Calculated properties

| Formula | Case | Theory | Remark | Result |
|---|---|---|---|---|
| a-Si2N2O with coverages of 1.7 nm⁻² for NH2, 3.4 nm⁻² for OH and 3.4 nm⁻² for NH | etch step (*NH)2(*O)SiF + HF(g) + NH3(g) → (*NH)(*O)SiF2 + *NH2 + NH3(g) (HF breaking the Si-N back bond, with NH3 as the proton's relay), Si center with initial d(Si–F) = 1.59 Å, d(Si–O) = 1.64 Å and d(Si–N) = 1.69, 1.71 Å, breaking the 1.71 Å bond, cell area 1.18 nm² | rev-vdW-DF2//r²SCAN+rVV10 | r2SCAN+rVV10 missed its lab check on barriers; a higher saddle may lie on the way; a proton is already shared or passed in the adsorbed state; its edge-sharing tetrahedra may be unusually reactive; one patch of a glass that a learned potential made; one site of one small amorphous model; the surface is metastable, as it has a lower form | activation barrier (from the adsorbed state) 0.69 eV |
| a bilayer of α-In2Se3-type In2S3 (fourfold side up) on α-In2Se3-type In2S3 (fourfold side down) in AbBcA BaCcB stacking | at -2% biaxial strain, sites lettered from the bottom, anions in capitals | optB86b-vdW | not checked against measurements; a layer's own planes slip at some shifts, so it may keep its form only by symmetry | interlayer spacing between the facing atomic planes 2.942 Å; electrostatic potential step (vacuum above minus below) 11.6 mV; interlayer shear mode of rigid layers 14.5 cm-1; interlayer breathing mode of rigid layers 25.5 cm-1; mean electrostatic potential at the upper layer's atoms minus the lower's 11.2 mV |
| aqueous cleavage of the Si-N bond of Si(SiH3)3-NHSiH3 (a cluster model of silicon-rich nitride) by acid hydrolysis with H3O⁺ | 3 added explicit waters, c(etchant) = 1 mol/L, along the associative path | PBE0-D3(BJ)/SMD//B3LYP-D4 | this method missed its lab check; no saddle was found, so a constrained structure stands in for it | Gibbs energy of the first transition state relative to the separated reactants (Si-O forms, 25 °C) 46.1 kJ/mol |
| reaction CoCp(CO)2* → Co(CO)2* + (Cp)* on Co/Si-terminated CoSi(100) precovered with 5.1 I per nm² | 1.56 nm² surface supercell | RPBE//rev-vdW-DF2 | DFT didn't follow the whole path; the reactant is unbound in this method, so this means little | activation barrier from the adsorbed reactant 1.52 eV |